Simulation summary

Crystal & Case & Functional & Remark & Result \\
\hline
the gas-phase silylation MoO2Cl2 + SiHCl3 → MoO2(SiCl3)Cl + HCl & - & CCSD(T)//ωB97X-D3(BJ) & not checked against measurements; a species has a lower, rearranged form & enthalpy change of the reaction at 298 K 114.9 kJ mol⁻¹ \\
gas-phase reaction Al(CH3CH(CH2)CH3)2(hfac) → Al(CH3CH(CH2)CH3)(hfac)(CH3) + CH3CHCH2 & hfac: hexafluoroacetylacetonate & r2SCAN-D4//PBE0-D3(BJ) & not checked against measurements & reaction enthalpy Δ$_r$H at T = 298 K 77.5 kJ mol⁻¹ \\
gas-phase ligand-exchange reaction SiHCl$_3$ + AlH(CH$_3$)$_2$ → SiH$_2$Cl$_2$ + Al(CH$_3$)$_2$Cl & - & PBE0-D3(BJ)//ωB97X-D3(BJ) & not checked against measurements & enthalpy change of the reaction at 298 K -78.2 kJ mol⁻¹ \\
gas-phase reaction HCl + Si(NH2)3 → H + SiCl(NH2)3 & second reactant: a molecular model of a K centre, which is a threefold Si with an unpaired electron; surface modeled: silicon nitride & ωB97M-V//ωB97X-D3(BJ) & not checked against measurements & enthalpy change of the reaction at 298 K -78.2 kJ mol⁻¹; reaction free energy ΔG at 100 °C and 1 bar -59.6 kJ mol⁻¹; reaction free energy ΔG at 200 °C and 1 bar -55.1 kJ mol⁻¹; reaction free energy ΔG at 300 °C and 1 bar -50.8 kJ mol⁻¹; reaction free energy ΔG at 400 °C and 1 bar -46.8 kJ mol⁻¹ \\
the gas-phase reaction Ti(iBu)4 → TiH(iBu)3 + Me2C=CH2 & - & ωB97M(2)//PBE0-D3(BJ) & not checked against measurements & reaction enthalpy ΔH$_r$ at T = 298 K 118.6 kJ mol⁻¹ \\
gas-phase reaction Rh(iPr-amd)(chd) + H2 → RhH(chd) + HiPr-amd & chd: 1,3-cyclohexadiene, iPr-amd: N,N'-diisopropylacetamidinato & r2SCAN-D4//PBE0-D3(BJ) & not checked against measurements & reaction enthalpy ΔH$_r$ at T = 298 K 153.1 kJ mol⁻¹ \\
gas-phase reaction Al(CH3CH(CH3)O)(N(CH3)2)2 → Al(CH3CH(CH3)O)(N(CH3)2) + N(CH3)2 & - & PBE0-D3(BJ) & not checked against measurements & reaction enthalpy Δ$_r$H at T = 298 K 359.0 kJ mol⁻¹; entropy of reaction at 298 K and 1 bar 197 J/(mol K) \\
gas-phase protolysis Rh(acac)3 + HI → Rh(acac)2I + Hacac & Hacac: acetylacetone (enol), acac: acetylacetonate & PW6B95-D3(BJ)//ωB97X-D3(BJ) & the same calculation in ωB97M-V missed its lab check on transition metals' reaction enthalpies & enthalpy change of the reaction at 298 K 17.2 kJ mol⁻¹ \\
gas-phase reaction ScH3 + H2O → ScH2(OH) + H2 & - & PBE0-D3(BJ) & not checked against measurements & reaction enthalpy ΔH$_r$ at T = 298 K -185.7 kJ mol⁻¹; entropy of reaction at 298 K and 1 bar -7 J/(mol K) \\
gas-phase reaction W((CH3)3CN)2(N(CH3)2)2 → W((CH3)3CN)2(CH3NCH2) + HN(CH3)2 & - & RPBE//PBE0-D3(BJ) & not checked against measurements; a species has a lower, rearranged form & reaction enthalpy Δ$_r$H at T = 298 K 210.6 kJ mol⁻¹ \\
gas-phase reaction AlH2(N(CH3)2) → AlH3 + CH3NCH2 & - & ωB97M-V//PBE0-D3(BJ) & this method missed its lab check & reaction enthalpy Δ$_r$H at T = 298 K 191.4 kJ mol⁻¹ \\
the gas-phase reaction BH3 → BH2 + H & - & CCSD(T)//PBE0-D3(BJ) & not checked against measurements & reaction enthalpy Δ$_r$H at T = 298 K 438.9 kJ mol⁻¹ \\
gas-phase abstraction Ru(C2H5)Cp(CO)2 + CH3 → Ru(C2H4)Cp(CO)2 + CH4 & - & ωB97M-V//ωB97X-D3(BJ) & this method missed its lab check on transition metals' reaction enthalpies & enthalpy change of the reaction at 298 K -55.9 kJ mol⁻¹; reaction free energy ΔG at 100 °C and 1 bar -57.2 kJ mol⁻¹; reaction free energy ΔG at 200 °C and 1 bar -57.5 kJ mol⁻¹; reaction free energy ΔG at 300 °C and 1 bar -57.8 kJ mol⁻¹; reaction free energy ΔG at 400 °C and 1 bar -58.0 kJ mol⁻¹ \\
the gas-phase reaction CH2CHCHCH2 → CH2CCCH2 + H2 & - & ωB97M(2)//PBE0-D3(BJ) & not checked against measurements & reaction enthalpy Δ$_r$H at T = 298 K 218.2 kJ mol⁻¹ \\
the gas-phase reaction Al(CH3CH(CH2)CH3)Br2 → AlBr2 + CH3CH(CH2)CH3 & - & rev-vdW-DF2//PBE0-D3(BJ) & not checked against measurements & reaction enthalpy Δ$_r$H at T = 298 K 303.2 kJ mol⁻¹ \\
gas-phase reaction BCl2(OEt) → BCl2(OH) + C2H4 & - & r2SCAN-D4//PBE0-D3(BJ) & not checked against measurements & reaction enthalpy ΔH$_r$ at T = 298 K 68.9 kJ mol⁻¹ \\
gas-phase reaction HfCp(OtBu)3 → HfCp(OH)(OtBu)2 + Me2C=CH2 & - & ωB97M-V//PBE0-D3(BJ) & not checked against measurements & reaction enthalpy ΔH$_r$ at T = 298 K 74.4 kJ mol⁻¹; ΔG$_r$ at 298 K and 1 bar 19 kJ mol⁻¹; ΔG$_r$ at 500 K and 1 bar -22 kJ mol⁻¹; ΔG$_r$ at 700 K and 1 bar -63 kJ mol⁻¹ \\
the gas-phase reaction OCHNCO → NHCO + CO & - & ωB97M-V//PBE0-D3(BJ) & not checked against measurements & reaction enthalpy Δ$_r$H at T = 298 K -5.9 kJ mol⁻¹ \\
gas-phase reaction Si(CH3)3(OC(CH3)(CHC(CH3)(O))) → Si(CH2)(CH3)(OC(CH3)(CHC(CH3)(O))) + CH4 & - & optB88-vdW//PBE0-D3(BJ) & not checked against measurements & reaction enthalpy Δ$_r$H at T = 298 K 103.4 kJ mol⁻¹ \\
gas-phase reaction Mo(CO)5 + HOSiH2OSiH2OH → MoH(OSiH2OSiH2OH)(CO)5 & second reactant: a molecular model of a pair of neighbouring silanols; surface modeled: silica & ωB97M-V//ωB97X-D3(BJ) & not checked against measurements; the product's new H bridges the metal and a ligand's carbon & enthalpy change of the reaction at 298 K 6.9 kJ mol⁻¹; reaction free energy ΔG at 100 °C and 1 bar 75.6 kJ mol⁻¹; reaction free energy ΔG at 200 °C and 1 bar 94.8 kJ mol⁻¹; reaction free energy ΔG at 300 °C and 1 bar 113.9 kJ mol⁻¹; reaction free energy ΔG at 400 °C and 1 bar 132.9 kJ mol⁻¹ \\
gas-phase reaction Cu(hfac)(cod) → Cu(hfac) + cod & cod: 1,5-cyclooctadiene, hfac: hexafluoroacetylacetonate & ωB97M(2)//PBE0-D3(BJ) & not checked against measurements & reaction enthalpy Δ$_r$H at T = 298 K 202.7 kJ mol⁻¹ \\
gas-phase reaction SiH3(SiCl3) → SiH2 + SiHCl3 & - & r2SCAN-D4//PBE0-D3(BJ) & - & reaction enthalpy ΔH$_r$ at T = 298 K 250.6 kJ mol⁻¹ \\
gas-phase reaction Si(CH3)3(N(CH3)2) + cyclo[OSiH2OSiH2] → Si(CH3)3(OSiH2OSiH2N(CH3)2) & second reactant: a molecular model of a siloxane ring of two Si; surface modeled: silica & r2SCAN-D4//ωB97X-D3(BJ) & not checked against measurements & enthalpy change of the reaction at 298 K -163.1 kJ mol⁻¹ \\
gas-phase reaction IrCl(CO)3 → IrCl(CO)2 + CO & - & rev-vdW-DF2//PBE0-D3(BJ) & not checked against measurements & reaction enthalpy Δ$_r$H at T = 298 K 140.9 kJ mol⁻¹ \\
the gas-phase reaction Mg(NiPr2)2 → Mg(NHiPr)(NiPr2) + propene & - & ωB97M(2)//PBE0-D3(BJ) & not checked against measurements & reaction enthalpy ΔH$_r$ at T = 298 K 80.7 kJ mol⁻¹ \\
gas-phase reaction GaH3 → GaH + H2 & - & PBE0-D3(BJ) & not checked against measurements & reaction enthalpy ΔH$_r$ at T = 298 K 77.3 kJ mol⁻¹; entropy of reaction at 298 K and 1 bar 112 J/(mol K) \\
gas-phase reaction Al(N(CH3)2)2Cp → Al(N(CH3)2)2 + Cp & - & ωB97M-V//PBE0-D3(BJ) & not checked against measurements & reaction enthalpy Δ$_r$H at T = 298 K 337.1 kJ mol⁻¹ \\
gas-phase reaction MoOF3 → MoF3 + O & - & r2SCAN+rVV10//PBE0-D3(BJ) & not checked against measurements & reaction enthalpy Δ$_r$H at T = 298 K 613.5 kJ mol⁻¹ \\
gas-phase reaction W(OiPr)5 → WH(OiPr)4 + Me2CO & - & r2SCAN-D4//PBE0-D3(BJ) & not checked against measurements & reaction enthalpy ΔH$_r$ at T = 298 K 166.3 kJ mol⁻¹ \\
gas-phase reaction SeH(OEt) → SeH(OH) + C2H4 & - & CCSD(T)//PBE0-D3(BJ) & not checked against measurements & reaction enthalpy ΔH$_r$ at T = 298 K 64.6 kJ mol⁻¹ \\
gas-phase reaction of Hf(N(CH$_3$)$_2$)4 with SiH$_4$ to form Hf(N(CH$_3$)$_2$)3(SiH$_3$) and HN(CH$_3$)$_2$ & - & ωB97M-V//ωB97X-D3(BJ) & not checked against measurements & enthalpy change of the reaction at 298 K 85.2 kJ mol⁻¹; reaction free energy ΔG at 100 °C and 1 bar 76.1 kJ mol⁻¹; reaction free energy ΔG at 200 °C and 1 bar 72.9 kJ mol⁻¹; reaction free energy ΔG at 300 °C and 1 bar 69.6 kJ mol⁻¹; reaction free energy ΔG at 400 °C and 1 bar 66.2 kJ mol⁻¹ \\
the gas-phase silylation Ti(N(CH3)2)4 + SiH4 → Ti(N(CH3)2)3(SiH3) + HN(CH3)2 & - & ωB97M-V//ωB97X-D3(BJ) & not checked against measurements & enthalpy change of the reaction at 298 K 79.3 kJ mol⁻¹; reaction free energy ΔG at 100 °C and 1 bar 68.4 kJ mol⁻¹; reaction free energy ΔG at 200 °C and 1 bar 64.8 kJ mol⁻¹; reaction free energy ΔG at 300 °C and 1 bar 61.1 kJ mol⁻¹; reaction free energy ΔG at 400 °C and 1 bar 57.4 kJ mol⁻¹ \\